First-principles data

| compound | space group | functional | surface energy [J/m²] |
|---|---|---|---|
| Mg2ZnP2(0001) | P3m1 | r2SCAN | 0.7 |